Computed values

## the transition state in the aqueous oxidation of the Ge-Sn bond of GeH2(OH)-SnH3 (a cluster model of GeSn) by peracetic acid, 3 further explicit waters, etchant at 1 mol/L, one-step oxidation; at this point: Ge-O forms, Sn-O forms, Ge-Sn breaks and O-O breaks
B3LYP-D4/C-PCM results
Ge–Sn distance to the leaving group: 2.761 Å
magnitude of the unstable-mode frequency: 538 cm⁻¹
bond-forming Ge–O distance: 2.406 Å
angle of the bond being formed to the leaving-group bond: 59 deg

## fourth transition state in the aqueous oxidation of the Ge-Sn bond of GeF3-SnH3 (a cluster model of GeSn) by H2O2, 3 further explicit waters, etchant at 1 mol/L, multistep oxidation; at this point: Sn-O forms and Sn-O breaks
B3LYP-D4/C-PCM results
Ge–Sn distance to the leaving group: 6.126 Å
magnitude of the unstable-mode frequency: 42 cm⁻¹